DFT results

With LDA, we obtain for a (110)-oriented surface of low-cristobalite aluminum orthophosphate (5.1 Å thick layer) an E_vac − E_VBM of 8.68 eV. Calculations on a two-dimensional (2D) nanosheet of rhombohedral TaSe2H (space group R3m) (3-layer) with r²SCAN+D3(BJ) (remark: doubtful) yield an E_vac − E_VBM of 5.81 eV. With PBEsol, we obtain for a (010)-oriented surface of monoclinic YNbO4 (yttrium niobate) (space group P2/c) (10.8 Å thick layer) an E_vac − E_VBM of 7.06 eV. Calculations on a (11-20)-oriented surface of hexagonal AgSrP (space group P6_3/mmc) (4.4 Å thick layer) with r²SCAN yield an E_vac − E_VBM of 3.55 eV. Calculations on a two-dimensional (2D) nanosheet of rhombohedral BiSbSe2Te (space group R3m) (1L) with rev-vdW-DF2 yield an E_vac − E_VBM of 5.81 eV. With OFR2, we obtain for the (110) surface of Ca2Ge3O8 (space group C2/m) (10.3 Å film) an E_vac − E_VBM of 6.45 eV. Calculations on the Cl(S) defect in a sheet of SrS2O6 (strontium dithionate) (7.14% Cl doping) with HISS yield an E_vac − E_VBM of 7.63 eV. Calculations on the (100) surface of KCuO2 (space group Cmcm) (4.5 Å film) with GAM yield an E_vac − E_VBM of 3.22 eV. With PBEsol, we obtain for a (010)-oriented surface of monoclinic HgAg2GeS3Te (space group Cm) (8.0 Å thick layer) an E_vac − E_VBM of 5.80 eV. With TM, we obtain for the (001) surface of SrMgSn (space group Pnma) (8.7 Å film) an E_vac − E_VBM of 2.49 eV. With HSE06, we obtain for a (100)-oriented surface of ST12 germanium (H-capped slab of thickness 5.9 Å) an E_vac − E_VBM of 5.52 eV. Calculations on a (100)-oriented surface of monoclinic Zn4CdMgO6 (space group C2/m) (13.0 Å thick layer) with HLE16 yield an E_vac − E_VBM of 6.72 eV.